First-principles data

rhombohedral TiTaB$_{2}$ (R$\bar{3}$m)
functional: MACE-MPA-0 (machine-learned potential)
atomic volume: 11.8 Å3/atom